Crystal & Symmetry & Theory & G [GPa] & Modulus of elasticity in tension [GPa] \\
\hline
Li20Al4H7F25 & R3 & r²SCAN & 30 & 76 \\
Cs6Tl2YTe4F23 & P2/m & r2SCAN+rVV10 & 7 & 19 \\
CuH2S4 & C2/m & r2SCAN+rVV10 & 12 & 31 \\
KCuPtS3 & C2/m & r²SCAN & 26 & 67 \\